{"compound": "Ta4CoCuAl4", "space_group": "#38", "method": "PBEsol", "remark": "without LO-TO splitting", "ω_max(Γ) [cm-1]": 356}
{"compound": "Hf2Rh", "space_group": "#164", "method": "PBEsol", "remark": "without LO-TO splitting", "ω_max(Γ) [cm-1]": 165}
{"compound": "RbMgH2F", "space_group": "#123", "method": "PET-MAD-S 1.6 (machine-learned potential)", "remark": "without LO-TO splitting", "ω_max(Γ) [cm-1]": 1052}
{"compound": "PtTeO4", "space_group": "I-4", "method": "PBEsol", "bulk modulus B0 [GPa]": 36}
{"compound": "Sn3Ge", "space_group": "C2/m", "method": "LDA", "electronic DOS in a window of about ±0.4 eV centered on the Fermi energy [states/eV per atom]": 0.123}
{"compound": "SrLaPt2Ge6", "space_group": "#38", "method": "PET-OMat-S (machine-learned potential)", "VRH shear modulus G [GPa]": 36.61, "modulus of elasticity (Hill average) [GPa]": 96.08, "Poisson's ratio (Voigt–Reuss–Hill average)": 0.312, "longitudinal sound speed in the polycrystalline material [km/s]": 4.001, "transverse sound velocity vt of the polycrystalline aggregate [km/s]": 2.090, "Debye temperature (elastic) [K]": 252.9}
{"compound": "CaAl2Ga2O7", "space_group": "P-1", "method": "SCAN+rVV10", "remark": "doubtful: it includes the strain energy of another functional's geometry", "formation energy from the elements [eV per atom]": -2.89}
{"compound": "TiMo2Al2", "space_group": "P4/mbm", "method": "HSEsol+SOC", "theoretical VBM–CBM gap [eV]": 0.00}
{"compound": "Cs2Ga2As2O", "space_group": "#12", "method": "SevenNet-l3i5 (machine-learned potential)", "average volume per atom [Å^3/atom]": 28.3}
{"compound": "Ti2Ta5Hf", "space_group": "#139", "method": "PBEsol", "calculated density [g cm⁻³]": 13.83, "avg. NN distance rNN [Å]": 2.843, "a-axis length [Å]": 6.558, "c lattice constant [Å]": 6.581, "Hf-site bond length averaged over the 8 nearest neighbours [Å]": 2.843}
{"compound": "V2InN", "space_group": "R-3m", "method": "HSE03", "theoretical VBM–CBM gap [eV]": 0.00}
{"compound": "BaIrO2", "space_group": "#63", "method": "mBEEF", "remark": "doubtful: it includes the strain energy of another functional's geometry", "formation energy from the elements [eV per atom]": -1.70}
{"compound": "CoPd7", "space_group": "Fm-3m", "method": "EAM (force field)", "remark": "without LO-TO splitting", "ω_max(Γ) [cm-1]": 230}
{"compound": "LiAu2Si", "space_group": "#225", "method": "HSE12s+SOC", "lowest optical phonon frequency at Γ (imaginary shown as negative) [cm-1]": 72.17}
{"compound": "Ti2MoAlN2", "space_group": "#44", "system": "at p = 8 GPa", "method": "PBEsol", "average volume per atom [Å^3/atom]": 11.4}
{"compound": "MgRuIrAl", "space_group": "#216", "method": "LDA", "formation energy from the elements [eV per atom]": -0.41}